DFT results

BaSc$_{2}$Si$_{3}$O$_{10}$ (P2$_{1}$/m, monoclinic) | DFT (r2SCAN) | electron density of states mass: 17 m_e | effective density of conduction states at 300 K: 1.8e+21 per cm³ | distance to the next conduction band: 0.00 eV | hole mass: 6.3 m_e | hole density of states mass: 6.7 m_e | effective density of valence states at 300 K: 4.4e+20 per cm³
LiBa$_{2}$Al(CN$_{2}$)$_{4}$ (P2$_{1}$2$_{1}$2$_{1}$, orthorhombic) | DFT (r2SCAN) | electron density of states mass: 2.8 m_e | effective density of conduction states at 300 K: 1.2e+20 per cm³ | distance to the next conduction band: 0.00 eV | hole mass: 3.4 m_e | hole density of states mass: 5.6 m_e | effective density of valence states at 300 K: 3.3e+20 per cm³
NaHg$_{2}$O$_{2}$Cl (P6$_{2}$22, hexagonal) | DFT (r2SCAN) | electron density of states mass: 0.64 m_e | effective density of conduction states at 300 K: 1.3e+19 per cm³ | distance to the next conduction band: 0.59 eV | hole mass: 3.3 m_e | hole density of states mass: 4.3 m_e | effective density of valence states at 300 K: 2.2e+20 per cm³
SrLaCuTe2S (Cmcm) | r2SCAN+rVV10 | electron density of states mass: 0.60 m_e | effective density of conduction states at 300 K: 1.2e+19 per cm³ | distance to the next conduction band: 0.45 eV | hole mass: 0.87 m_e | hole density of states mass: 1.5 m_e | effective density of valence states at 300 K: 4.4e+19 per cm³
NaHf$_{2}$N$_{3}$ (Cmcm, orthorhombic) | DFT (r2SCAN) | electron density of states mass: 0.47 m_e | effective density of conduction states at 300 K: 8.2e+18 per cm³ | distance to the next conduction band: 1.85 eV | hole mass: 0.36 m_e | hole density of states mass: 0.99 m_e | effective density of valence states at 300 K: 2.5e+19 per cm³
RbNa$_{2}$InBr$_{6}$ (R3, rhombohedral) | r2SCAN+rVV10 | electron density of states mass: 0.72 m_e | effective density of conduction states at 300 K: 1.5e+19 per cm³ | distance to the next conduction band: 2.57 eV | hole mass: 11 m_e | hole density of states mass: 18 m_e | effective density of valence states at 300 K: 1.9e+21 per cm³
K$_{5}$CuTeS$_{2}$ (P4/mmm, tetragonal) | r2SCAN+rVV10 | electron density of states mass: 0.42 m_e | effective density of conduction states at 300 K: 6.9e+18 per cm³ | distance to the next conduction band: 1.05 eV | hole mass: 3.5 m_e | hole density of states mass: 5.3 m_e | effective density of valence states at 300 K: 3.1e+20 per cm³
CuGa$_{5}$S$_{8}$ (P-42m, tetragonal) | DFT (r2SCAN) | electron density of states mass: 0.24 m_e | effective density of conduction states at 300 K: 3e+18 per cm³ | distance to the next conduction band: 0.56 eV | hole mass: 1.9 m_e | hole density of states mass: 5.7 m_e | effective density of valence states at 300 K: 3.4e+20 per cm³
Rb$_{2}$KTaSe$_{4}$ (I-42m, tetragonal) | r2SCAN+rVV10 | electron density of states mass: 1.1 m_e | effective density of conduction states at 300 K: 3.1e+19 per cm³ | distance to the next conduction band: 0.01 eV | hole mass: 1.3 m_e | hole density of states mass: 2.2 m_e | effective density of valence states at 300 K: 8e+19 per cm³
copper germanium sulfide (Cu$_{2}$GeS$_{3}$) (Fdd2, orthorhombic) | DFT (r2SCAN) | electron density of states mass: 0.12 m_e | effective density of conduction states at 300 K: 1e+18 per cm³ | distance to the next conduction band: 0.47 eV | hole mass: 0.78 m_e | hole density of states mass: 0.81 m_e | effective density of valence states at 300 K: 1.8e+19 per cm³
CaSn$_{2}$Br$_{6}$ (C2/m, monoclinic) | r2SCAN+rVV10 | electron density of states mass: 0.73 m_e | effective density of conduction states at 300 K: 1.5e+19 per cm³ | distance to the next conduction band: 0.63 eV | hole mass: 1.2 m_e | hole density of states mass: 1.9 m_e | effective density of valence states at 300 K: 6.5e+19 per cm³
KAc$_{2}$NpO$_{6}$(O$_{2}$) (P2/m, monoclinic) | DFT (r2SCAN) | electron density of states mass: 12 m_e | effective density of conduction states at 300 K: 9.8e+20 per cm³ | distance to the next conduction band: 0.65 eV | hole mass: 8.3 m_e | hole density of states mass: 8.8 m_e | effective density of valence states at 300 K: 6.6e+20 per cm³
Ca$_{3}$NiTiO$_{6}$ (R-3c, rhombohedral) | r2SCAN+U | electron density of states mass: 15 m_e | effective density of conduction states at 300 K: 1.4e+21 per cm³ | distance to the next conduction band of its spin: 0.00 eV | distance to the conduction bottom of the other spin: 0.37 eV | hole mass: 7.1 m_e | hole density of states mass: 12 m_e
Tl$_{2}$PbTa$_{2}$O$_{7}$ (I4/mmm, tetragonal) | DFT (r2SCAN) | electron density of states mass: 1.8 m_e | effective density of conduction states at 300 K: 5.9e+19 per cm³ | distance to the next conduction band: 0.00 eV | hole mass: 0.97 m_e | hole density of states mass: 3.0 m_e | effective density of valence states at 300 K: 1.3e+20 per cm³
CsK$_{3}$H$_{4}$ (I4/mmm, tetragonal) | r2SCAN+rVV10 | electron density of states mass: 0.87 m_e | effective density of conduction states at 300 K: 2e+19 per cm³ | distance to the next conduction band: 0.43 eV | hole mass: 1.2 m_e | hole density of states mass: 1.8 m_e | effective density of valence states at 300 K: 5.9e+19 per cm³
Mn4Ta2O9 (P-3c1) | r2SCAN+U | electron density of states mass: 1.1 m_e | effective density of conduction states at 300 K: 2.9e+19 per cm³ | distance to the next conduction band of its spin: 0.16 eV | hole mass: 7.2 m_e | hole density of states mass: 9.5 m_e | effective density of valence states at 300 K: 7.3e+20 per cm³